First-principles data

Calculations on an N atom (in C7H14HfN3; bonded to 2 H, N and Hf) of the adsorbed product of the step O-Hf(C5H5)(NMe2)2* + N2H4 → O-Hf(C5H5)(NMe2)(NHNH2)* + HNMe2 (earlier: HfCp(NMe2)3 binds at O-H and loses NMe2 as HNMe2) on α-cristobalite SiO2(101) with 4.9 single silanols per nm² (coverage 0.61 per nm²) with PBEsol ΔSCF on r²SCAN+rVV10 geometries (remark: not checked against measurements; the product may have lower forms) yield a N 1s binding energy shift relative to N bonded to 2 H and N in gas-phase N2H4 of 0.76 eV.
With PBEsol ΔSCF on r²SCAN+rVV10 geometries, we obtain for an N atom (in NH; bonded to H, and to N of the surface; accepting an H bond from N) of reacted atomic N (turned into NH (with H from the slab, on N)) on β-Si3N4(0001) surface with 6.0 NH2 and 6.0 NH groups per nm² (coverage 0.67 × 10¹⁴ cm⁻²) (remark: not checked against measurements; other products may be lower; less sure, as electrons probably drifted into a level that the hole pulls down; about the mean of a spin-split line) a nitrogen 1s core-electron binding energy shift (ΔCEBE) from N bonded to 3 H in gaseous NH3 of -3.05 eV.